formula & case & theory & remark & result \\
\hline
bilayer of GaSe-type Ga2SSe (S-Ga-Ga-Se from the bottom) on HfS2 midway between AbC AbbA and AbC BccB stacking & sites lettered from the bottom, anions in capitals, strained to a common lattice & r2SCAN+rVV10 & not checked against measurements & energy relative to AbC AbbA stacking 18.69 meV per unit cell; vdW gap d_vdW (atomic plane to atomic plane) 3.227 Å; electrostatic potential jump from the vacuum below to the vacuum above 241.2 mV \\
bilayer of GaSe-type GaInS2 (S-In-Ga-S from the bottom) on ZrS2 in AbC CaaC stacking & sites lettered from the bottom, anions in capitals, strained to a common lattice & HSE06-D3(BJ) on r2SCAN+rVV10 geometries & not checked against measurements; sensitive to the layer spacing, which this method didn't relax & energy relative to AbC AbbA stacking 109.33 meV per unit cell \\
bilayer of GaSe-type GaInS2 (S-In-Ga-S from the bottom) on SnS2 in AbC CaaC stacking & sites lettered from the bottom, anions in capitals, strained to a common lattice & optB86b-vdW & not checked against measurements & energy relative to AbC AbbA stacking 75.98 meV per unit cell; vdW gap d_vdW (atomic plane to atomic plane) 3.654 Å; electrostatic potential jump from the vacuum below to the vacuum above 359.6 mV \\